First-principles data

When tetragonal HfNi$_2$Rh$_5$ [I4/mmm] is calculated with PET-OMat-S (machine-learned potential), the frequency of the lowest Γ-point optical mode (negative values denote imaginary frequencies) is 113.5 cm^-1.
We ran r2SCAN+D3(BJ) on orthorhombic CTe$_2$ [Cmce] (at 1.5 GPa) and found that its frequency of the lowest Γ-point optical mode (negative values denote imaginary frequencies) is 37.05 cm^-1.
We ran r2SCAN on tetragonal SSiZr [P4/nmm] and found that its frequency of the lowest Γ-point optical mode (negative values denote imaginary frequencies) is 130.8 cm^-1.
We ran r2SCAN+D3(BJ) on naphthalene (C$_{10}$H$_8$) and found that its frequency of the lowest Γ-point optical mode (negative values denote imaginary frequencies) is 61.67 cm^-1.